First-principles data

[r2SCAN+U] monoclinic Cu₂TiF₈ in C2/m: largest sphere-integrated spin magnetic moment = 0.81 Bohr magnetons
[r²SCAN] monoclinic TlGd(CO₃)₂ in C2/c: largest sphere-integrated spin magnetic moment = 6.87 Bohr magnetons
[r2SCAN+U] Na3LiMn2O6 in C2/m: largest sphere-integrated spin magnetic moment = 2.66 Bohr magnetons
[r2SCAN+U] monoclinic KCuPO₄ in P2₁: largest sphere-integrated spin magnetic moment = 0.73 Bohr magnetons, energy difference E_non-AM − EAM between the most stable non-altermagnetic and altermagnetic orders = -1.0 meV per magnetic atom
[r²SCAN] orthorhombic NbCrAl in Amm2: largest sphere-integrated spin magnetic moment = 2.70 Bohr magnetons
[r²SCAN] monoclinic CaMnAl₁₁ in C2/m: largest sphere-integrated spin magnetic moment = 2.70 Bohr magnetons
[r²SCAN] Ti5MnIr6 in Immm: largest sphere-integrated spin magnetic moment = 3.82 Bohr magnetons
[r2SCAN+U] Bi2MgFeO6 in R3: largest sphere-integrated spin magnetic moment = 3.93 Bohr magnetons
[r2SCAN+U] tetragonal Sr₂CaCu₃O₆ in P4/mmm: largest sphere-integrated spin magnetic moment = 0.45 Bohr magnetons
[r²SCAN] ScHf2Co4Ge4 in Immm: largest sphere-integrated spin magnetic moment = 0.95 Bohr magnetons, energy difference E_non-AM − EAM between the most stable non-altermagnetic and altermagnetic orders = -0.5 meV per magnetic atom
[r2SCAN+U] monoclinic VOF₂ in Cc: largest sphere-integrated spin magnetic moment = 0.74 Bohr magnetons, energy difference E_non-AM − EAM between the most stable non-altermagnetic and altermagnetic orders = -0.2 meV per magnetic atom
[r²SCAN] tetragonal ScNbFe₂ in P4/mmm: largest sphere-integrated spin magnetic moment = 1.36 Bohr magnetons
[r2SCAN+rVV10] rhombohedral CrMo₂Te₄Se₂ in R3m: largest sphere-integrated spin magnetic moment = 2.45 Bohr magnetons
[r²SCAN] GdPtGe in Pnma: largest sphere-integrated spin magnetic moment = 7.06 Bohr magnetons, energy difference E_non-AM − EAM between the most stable non-altermagnetic and altermagnetic orders = -4.1 meV per magnetic atom
[r2SCAN+rVV10] AuPuBr6 in C2/m: largest sphere-integrated spin magnetic moment = 4.05 Bohr magnetons
[r²SCAN] orthorhombic Y₂CoRuZn in Imm2: largest sphere-integrated spin magnetic moment = 1.52 Bohr magnetons
[r²SCAN] Ni2RuRh in Cm: largest sphere-integrated spin magnetic moment = 0.26 Bohr magnetons
[r2SCAN+rVV10] monoclinic Ba₂ScNpS₆ in P2₁/c: largest sphere-integrated spin magnetic moment = 2.30 Bohr magnetons, energy difference E_non-AM − EAM between the most stable non-altermagnetic and altermagnetic orders = -4.6 meV per magnetic atom
[r²SCAN] tetragonal FeAl₂S₄ in I4̄: largest sphere-integrated spin magnetic moment = 3.32 Bohr magnetons
[r2SCAN+rVV10] orthorhombic CsNpZrTe₅ in Pmma: largest sphere-integrated spin magnetic moment = 3.65 Bohr magnetons
[r2SCAN+U] monoclinic Li₃Ni₂RuO₆ in C2/m: largest sphere-integrated spin magnetic moment = 1.64 Bohr magnetons
[r²SCAN] tetragonal CoRhAs in P4/nmm: largest sphere-integrated spin magnetic moment = 0.76 Bohr magnetons
[r2SCAN+U] orthorhombic Fe₄O₅ in Cmcm: largest sphere-integrated spin magnetic moment = 3.96 Bohr magnetons, energy difference E_non-AM − EAM between the most stable non-altermagnetic and altermagnetic orders = -1.6 meV per magnetic atom
[r²SCAN] EuNi5P3 in Cmcm: largest sphere-integrated spin magnetic moment = 6.70 Bohr magnetons